Computed values

formula; system; method; result
the gas-phase protolysis WBr5 + HCOOH → W(HCOO)Br4 + HBr; -; ωB97X-D3(BJ); "length of the newly formed H–Br bond in the second product 1.42 Å; Mayer bond order between the newly bonded H and Br atoms in the second product 0.99"
entrance-channel complex of the protolysis ScBr3(g) + (CH3)3CNH2(g) → Sc((CH3)3CNH)Br2(g) + HBr(g); S = 0; ωB97X-D3(BJ); "H–Br distance (bond formed in the reaction) 3.14 Å; H–Br Mayer BO (bond made in the reaction) 0.00"
activated complex in the gas-phase protolytic reaction between SiBr2(OCH3)2 and CH3OH that yields SiBr(OCH3)3 and HBr; along the singlet reaction coordinate; ωB97X-D3(BJ); "H-Br distance (forming bond) 1.99 Å; BO_Mayer(H–Br) of the forming bond 0.26"